Simulation summary

We ran TPSS on rock-salt yttrium monobismuthide [Fm$\bar{3}$m] and found that its atomic volume is 31 Å^3/atom.
When Zn$_{3}$S$_{2}$Te [P3m1] (-2% equibiaxial strain in (0001)) is calculated with Stillinger-Weber (force field), the atomic volume is 22 Å^3/atom.